Simulation summary

Crystal; Case; Functional; Remark; Quadrupole coupling C_Q of ¹¹⁵In [MHz]
amorphous InGaZnO₄ quenched at 3 K/ps; In atom (bonded to 5 O at 2.05 to 2.35 Å), quenched, defect-free, sample ID 5; HSE06 on r2SCAN geometries; "such values missed their lab check, which had only other elements; a learned potential made the glass"; -315